First-principles data

Sr2Ta2O7 (Fd-3m) / MACE-MPA-0+D3(BJ) (machine-learned potential) / longitudinal acoustic velocity (polycrystalline average) 6.079 km s⁻¹ / S-wave velocity of the polycrystalline material 3.491 km s⁻¹ / Θ_D (elastic) 479.8 K